Computed values

compound, symmetry, system, functional, result
rhombohedral ordered Bi2Se0.5Te2.5, R-3m, uniaxially strained by +1.6% along [1-100], HSE06, calculated band gap Eg 0.63 eV
Li2KI3, P-4m2, at 4 GPa, DD-RSH-CAM+SOC, calculated smallest direct gap 6.189 eV
MgNi2B2, I4/mmm, -, TM, density of states N(E) averaged over approximately EF ± 0.2 eV 0.536 states/eV per atom
trigonal intermetallic IrAl3, P-3m1, -, vdW-DF-cx, cell volume per atom 15.2 A^3/atom